DFT results

1. hexagonal NaAlSbH (space group P6_3mc, No. 186): DFT (PBEsol) static dielectric constant 13.4
2. cubic Ba2CaH6 (space group Fm-3m, No. 225): optB88-vdW mean electron effective mass 0.39 electron masses
3. tetragonal TaWRu3Co3 (space group P4mm, No. 99): DFT (PBEsol) elastic constant C33 434.5 GPa, elastic constant C44 204.2 GPa, Poisson's ratio (Hill average) 0.278, longitudinal speed of sound in a polycrystal 6.113 km/s, transverse speed of sound in a polycrystal 3.392 km/s, elastic Debye temperature 480.7 K
4. Ti4ZnInO2 (space group P-6m2): DFT (PBEsol) density of states within about 0.2 eV of the Fermi level 0.653 states/eV per atom
5. rhombohedral KCoS2 (space group R3m, No. 160): hybrid DFT (HSE06) (remark: without LO-TO splitting) highest zone-center phonon frequency 378 cm⁻¹
6. monoclinic Ba2SrCu6Ga3 (space group C2/m, No. 12): DFT (PBEsol) (remark: doubtful) density of states within about 0.4 eV of the Fermi level 0.564 states/eV per atom
7. monoclinic RbKZnSn (space group P2_1/m, No. 11): r2SCAN+D3(BJ)-ATM calculated smallest direct gap 0.648 eV
8. CuHg2AlTe4 (space group I-4): r2SCAN+D3(BJ)-ATM formation energy -0.29 eV per atom
9. rhombohedral Ta2Nb2C3 (space group R3m, No. 160): DFT (PBEsol) elastic constant C33 507.9 GPa, elastic constant C44 99.20 GPa, Poisson's ratio (Hill average) 0.293, longitudinal speed of sound in a polycrystal 6.405 km/s, transverse speed of sound in a polycrystal 3.463 km/s, elastic Debye temperature 500.2 K
10. orthorhombic Sc2HfO2 (space group Immm, No. 71): DFT (r2SCAN) volume 13.6 Å³ per atom
11. monoclinic LaGaOSeS (space group P2_1/m, No. 11): DFT-LDA (remark: doubtful: it includes the strain energy of another functional's geometry) energy of mixing from LaGaOS2 and LaGaOSe2 in the Pbcm structure 7.633 meV/atom
12. orthorhombic Ca2ZnAl (space group Cmcm, No. 63): hybrid DFT (HSE06) lowest optical phonon at the zone centre (negative if imaginary) 81.15 cm⁻¹